| Crystal | Case | Method | Remark | Result |
|---|---|---|---|---|
| a-SiO2 with an OH site density of 4.1 sites/nm² | reaction O-H* + TaCl5 → O-TaCl4* + HCl, 1.45 nm² supercell, gas pressure 10 Pa | transition-state theory on r2SCAN+rVV10 | this method missed its lab check on sticking probabilities; a lower path may exist; one patch of a glass that a learned potential made; the saddle may be that of another motion; the slab has a lower form | Arrhenius activation energy of the reaction from the adsorbed state (250 °C) 0.75 eV; log10 of the prefactor of the reaction from the adsorbed state in s⁻¹ (250 °C) 15.1; log10 of the rate constant of the reaction from the adsorbed state in s⁻¹ (250 °C) 7.8; log10 of the reverse rate constant in s⁻¹ (250 °C) 6.9; log10 of the reaction probability per collision (250 °C) 0.0 |
| 4H-carborundum | C-site Mn, substitutional site 2a, coordination number 4 with Si ligands, mean bond length at the site 1.89 Å | DD-RSH-CAM | less sure for a partly filled d or f shell; this method missed its lab check | transition level above valence band (+3/+2) 0.58 eV; transition level below conduction band (+3/+2) 2.76 eV; transition level above valence band (+2/+1) 1.92 eV; transition level below conduction band (+2/+1) 1.42 eV; transition level above valence band (+1/0) 2.70 eV; transition level below conduction band (+1/0) 0.64 eV |